* BaCuGe<sub>3</sub> (space group I4mm): PBEsol K<sub>0</sub> 70 GPa
* ferruccite (NaBF<sub>4</sub>): PBE0 calculated energy band gap 11.05 eV
* Hf<sub>6</sub>TeSe<sub>3</sub> (space group Amm2), +0.5% biaxial strain in the (001) plane: r²SCAN+rVV10 DOS within ~0.2 eV of E<sub>F</sub> 0.326 states/eV per atom, E<sub>strained</sub> − E<sub>unstrained</sub> 0.868 meV atom⁻¹, average of the two in-plane principal stresses (tension taken as positive) 1.256 GPa
* InGeCrF6 (space group P3), +0.75% uniaxial strain along [11-20]: TPSSh net magnetic moment μ 0.33 μB/atom
* AgHg<sub>2</sub>InTe<sub>4</sub> (space group I-42m): r2SCAN ΔH<sub>f</sub> -0.29 eV per atom
* Cu<sub>2</sub>InGaTe<sub>4</sub> (space group I-4), +2.25% biaxial strain in the (110) plane: PBEsol volume per atom 29.0 A^3/atom
* Zn<sub>2</sub>CdHgS<sub>3</sub>Se (space group Pm), -2.4% biaxial strain in the (001) plane: PBEsol E<sub>strained</sub> − E<sub>unstrained</sub> 8.107 meV atom⁻¹, average of the two in-plane principal stresses (tension taken as positive) -2.387 GPa
* ZrCo<sub>3</sub>B (space group Pm-3m), on the lattice of ZrRh3B: LDA (remark: without LO-TO splitting) maximum zone-center phonon frequency (no LO-TO splitting) 484 1/cm
* BeCu<sub>2</sub>SnTe<sub>4</sub> (space group I-42m): mBEEF DOS within ~0.2 eV of E<sub>F</sub> 0.090 states/eV per atom
* dehydroxylated pyrophyllite (Al<sub>2</sub>Si<sub>4</sub>O<sub>11</sub>): SCAN+rVV10 (remark: doubtful: it includes the strain energy of another functional's geometry) ΔH<sub>f</sub> -3.16 eV per atom
* AlGaV2O8 (space group Cm): DD-r²SCANH+SOC calculated energy band gap 4.32 eV
* Ti4BN3 (space group Pm-3m): SCAN DOS within ~0.2 eV of E<sub>F</sub> 0.342 states/eV per atom